Simulation summary

r²SCAN ΔSCF gives the aluminum-potassium pair (Al_Si–Kᵢ) in α-quartz SiO₂ (space group P3₂21) (charge 0, atom: Al with 4 O at 1.70 to 1.77 Å, part of the defect) (remark: such values missed their lab check, which had only other elements) an Al 2p binding energy minus that of aluminum substituting for silicon in charge state -1 of 1.25 eV, an initial-state Al 2p binding-energy shift with respect to the Al_Si defect with charge -1 of 1.26 eV and an Al 2p XPS shift due to final-state effects (referenced to aluminum substituting for silicon in the -1 charge state) of -0.01 eV.
PBEsol ΔSCF on r²SCAN geometries predicts that the aluminum-barium pair (Al_Hf–Ba_Hf) in monoclinic HfO₂ (space group P2₁/c) (charge -3, atom: Al with 5 O at 1.78 to 2.01 Å, part of the defect) (remark: such values missed their lab check, which had only other elements) has an Al 2p binding energy minus that of aluminum substituting for hafnium in charge state -1 of -0.79 eV.